Computed values

- bare TiN(100), (2,4-dimethylpentadienyl)(ethylcyclopentadienyl)ruthenium adsorbed on a full inhibitor layer of butanal (bound by butanal → C4H7O* + ½ H2; 5.6 per nm²), 1.78 nm² cell, gas at 10 Pa: transition-state theory on rev-vdW-DF2//r²SCAN+rVV10 (remark: not checked against measurements; with estimated vibrations) log10 θeq of the intact molecule at 250 °C, neglecting reactions -10.9
- the gas-phase reaction Zn(OtBu)2 + HF → ZnF(OtBu) + tBuOH: PBE0-D3(BJ) absolute value of the TS imaginary frequency 338 cm-1, length of the F-H bond being cleaved at the first-order saddle point 1.110 Å, length of the Zn-O bond being cleaved at the first-order saddle point 1.865 Å, transition-state O-H bond length (bond being formed) 1.251 Å, transition-state Zn-F bond length (bond being formed) 2.164 Å
- zincblende AsGa (F-43m), substitutional Ni on the Ga site, total magnetic moment 3 μB for q = 0 and 2 μB for q = -1: DFT-HSE06 configuration coordinate displacement ΔQ for the 0/-1 transition 2.90 amu^½ Å, maximum ionic displacement between the 0 and -1 charge states 0.16 Å
- bare cubic TaN(100), distorted, surface Ta atom (bonded to H and 5 N; 0.5 Å below the adsorbate-free surface's top heavy atom) beside reacted EtCOOH (split into C3H5O2 (on Ta) and H (on Ta)), coverage 0.65 per nm²: RPBE ΔSCF on r²SCAN+rVV10 geometries (remark: its lab check passed, but had no case like this; the thin slab distorts; the surface is metastable, as it has a lower form; the slab is probably too thin, so it may be 0.4 eV off; other products may be lower) Ta 4f7/2 CLS relative to the substrate component -0.26 eV
- Si substituting for Mo at the coincidence interface of tetragonal MoSi2(110) with β-Si3N4(0001), substituting on the most open Mo site, one antisite atom per 0.53 nm², matched at 3:1 surface cells, rotated by 29.9°, Si3N4 strained by 3.1% and 2.8%: DFT-r2SCAN (remark: not checked against measurements; an idealized interface, with no sites tried inside the Si3N4; the two sides sheared, so it depends on the coverage) segregation energy relative to a substitutional site in bulk MoSi2 (negative = favorable segregation) -4.67 eV
- gaseous CoO2, name: cobalt dioxide: PBE0-D3(BJ)//ωB97X-D3(BJ) (remark: the doublet is spin-contaminated, so the true gap may differ much; a ground state's spin is unsure) relative electronic energy of the doublet state (quartet = 0) 0.45 eV
- P42/nmc-phase ZrO2 with 12.5% Gd and 6.25% Si cation substitution, compensated by vacancies on 3.12% of the O sites, no applied stress, one SQS realization with cell contents Zr26Gd4Si2O62: DFT-r2SCAN (remark: not checked against measurements; the tetragonal cell is distorted, and is tetragonal only on average; 4f levels left out) theoretical Eg (counting any defect levels) 4.18 eV
- the gas-phase dissociation MoSF2 → MoF2 + S: ωB97M-V//ωB97X-D3(BJ) (remark: not checked against measurements) ΔE_diss(0 K) 4.51 eV
- the gas-phase reaction IrCp(C2H4)2 → Ir(C2H4)2 + Cp: ωB97M-V//PBE0-D3(BJ) (remark: not checked against measurements) enthalpy of bond dissociation at 298 K 352.7 kJ mol⁻¹, Gibbs free energy change of the reaction at 298 K and 1 bar 292 kJ mol⁻¹, Gibbs free energy change of the reaction at 500 K and 1 bar 251 kJ mol⁻¹, Gibbs free energy change of the reaction at 700 K and 1 bar 209 kJ mol⁻¹
- InGaZnO4 (amorphous, bare surface), surface O atom (bonded to Ga and In, and to Zn of the adsorbate; 0.1 Å below the adsorbate-free surface's top heavy atom) beside intact adsorbed ZnCl2, areal coverage of 0.86 per square nanometer: r²SCAN on r²SCAN+rVV10 geometries (remark: one small patch, and a learned potential made the glass) initial-state Bader charge of O (no core hole) -1.23 e, O Bader charge (core-hole state, incl. hole charge) -0.76 e
- GaF3(01-12) slab at its fivefold-coordinated site, ligand transfer F* + SiCl4 → Cl* + SiFCl3, which hands Cl to a top Ga atom (originally bonded to 5 F), 2.01 nm² slab cell: r²SCAN+rVV10 new Cl–Ga bond length in the product 2.53 Å
- Ir(111) with a quarter monolayer of O adsorbed at fcc hollows in a (2×2) pattern, Ru atom (bonded to H and 10 C) of intact adsorbed RuCp2, areal coverage of 0.98 per square nanometer: r²SCAN ΔSCF on r²SCAN+rVV10 geometries (remark: not checked against measurements; partly dissociated, with a bond stretched by over 18%; less sure for a transition metal in a compound) core-level Ru 3d5/2 binding-energy shift (relative to Ru bonded to 10 C in gaseous RuCp2, after adding the adsorbate-free surface's work function) 0.75 eV, initial-state part of the Ru 3d5/2 shift (relative to Ru bonded to 10 C in gaseous RuCp2, after adding the adsorbate-free surface's work function) 2.70 eV, final-state (screening) part of the Ru 3d5/2 shift (relative to Ru bonded to 10 C in gaseous RuCp2, after adding the adsorbate-free surface's work function) -1.95 eV
- intermediate in the aqueous cleavage of the Si-Si bond of Si(OH)3-SiH3 (a cluster model of silicon) by HF2⁻, 2 further explicit waters, etchant at 1 mol/L, associative path; at this point: adduct: B3LYP-D4/C-PCM r(Si–Si_leaving) 2.355 Å, new Si–F bond length 1.785 Å, bond angle between the newly attached and departing groups 86 degrees
- otherwise clean Si0.5Ge0.5(001)(2×1) of an unrelaxed epilayer lattice-locked to silicon, −2.0% biaxial strain, reaction BCl2* → BCl* + Cl* (decomposition of an adsorbed fragment; the group's Cl moves to a surface Si atom that is two bonds from its site, and its B atom bonds to a surface Ge atom that is two bonds from its site) at the two atoms of one dimer (Si-BCl2 and Si-Cl), in-plane supercell area 2.36 nm²: r²SCAN+rVV10 (remark: not checked against measurements; a state with two lone dangling bonds may have a lower, spin-polarized form; one random arrangement of the alloy) reaction energy ΔE 0.02 eV
- the reaction CH2C* → CHC* + H* on Si-terminated C54-TiSi2(111): harmonic transition-state theory on rev-vdW-DF2 (remark: this method missed its lab check on barriers) base-10 logarithm of the forward reaction rate constant in s⁻¹ at 200 °C 3.2, base-10 logarithm of the forward reaction rate constant in s⁻¹ at 300 °C 4.9, base-10 logarithm of the forward reaction rate constant in s⁻¹ at 400 °C 6.1, log10 of the reverse rate constant in s⁻¹ at 300 °C, per site at unit coverages 6.4
- gas-phase dissociation MeNH2 → CH2NH2 + H, parent molecule: methylamine: B2GP-PLYP-D3(BJ)//ωB97X-D3(BJ) (remark: not checked against measurements) ΔE_diss(0 K) 3.83 eV
- amorphous In-Ga-Zn-O (In:Ga:Zn = 5:1:3), In atom (bonded to 5 O; to 6 O without the defect; 2.15 Å from the defect) at an O vacancy (charge 0; the missing O was bonded to 2 In, 1 Ga and 1 Zn; nearest metals Ga at 1.8 Å, In at 2.1 Å, In at 2.1 Å, Zn at 2.5 Å and Ga at 3.5 Å): LAK on r²SCAN geometries (remark: such values missed their lab check, which had only other elements; a learned potential made the glass) ¹¹⁵In nuclear quadrupole coupling constant (C_Q) -136 MHz
- single gas-phase pair of neutral Sc and Cr atoms, lowest state identified, spin-unrestricted SCF: scalar-relativistic r²SCAN difference between the numbers of majority- and minority-spin electrons at 0.2 Å 1, difference between the numbers of majority- and minority-spin electrons at 0.25 Å 1, difference between the numbers of majority- and minority-spin electrons at 0.3 Å 1, difference between the numbers of majority- and minority-spin electrons at 0.35 Å 1, difference between the numbers of majority- and minority-spin electrons at 0.4 Å 1, difference between the numbers of majority- and minority-spin electrons at 0.45 Å 1
- CCHC adsorbed on Rh(111): r²SCAN+rVV10//rev-vdW-DF2 (remark: the same calculation in rev-vdW-DF2 missed its lab check; the slab's lower magnetic state isn't used) formation energy w.r.t. CH4(g) + H2(g) 4.15 eV
- β-N4Si3, substitutional Hf on the Si site, Q = -1, S = 1/2, point group ~Cs: r²SCAN on HSE06 geometries total spin population on the Hf atoms 0.37 electrons, total spin population on the N atoms 0.31 electrons, total spin population on the Si atoms 0.33 electrons
- the reaction CCHCHCCCH2CH2CO* → CCH2CH2CO* + CCHCHC* on Ru(0001): r²SCAN+rVV10//rev-vdW-DF2 (remark: not checked against measurements) reaction energy with each species adsorbed separately -0.73 eV
- titanium at the coincidence-lattice interface of molybdenum (110) with the nitrogen-terminated (111) face of TiN, 1 solute per 0.98 nm², 14:13 surface unit cell match, twist angle 0.8°, TiN strain 0.2% and -2.7%: DFT-PBEsol (remark: not checked against measurements; an idealized interface, with no sites tried inside the TiN) impurity segregation energy from substitutional solution in bulk molybdenum, energetically most favourable site (negative if bound) -1.14 eV
- gaseous GaCl2(NSi2H6), name: dichloro(disilylamido)gallium: ωB97X-D3(BJ) distance from central Ga to ligand Cl 2.122 Å, distance between the gallium and nitrogen atoms 1.810 Å, θ_Cl-Ga-Cl 119 degrees, smallest angle between Ga–Cl and Ga–N bonds at the same Ga atom 117 degrees, max. bond angle Cl-Ga-N 124 degrees
- gas-phase bond fission of SOCl2 yielding SOCl + Cl: ωB97M-V//ωB97X-D3(BJ) (remark: not checked against measurements) ΔE_diss(0 K) 2.17 eV